- parallel bilayer of Bi2Se3 in AbCaB AbCaB stacking, site letters run upward through the stack, cations lowercase and anions uppercase: DFT-LDA (remark: not checked against measurements) energy relative to AbCaB CaBcA stacking 64.53 meV per unit cell, spacing of the atomic planes bounding the van der Waals gap 2.734 Å, rigid-layer shear mode frequency 9.0 cm⁻¹, rigid-layer breathing mode frequency 21.7 cm⁻¹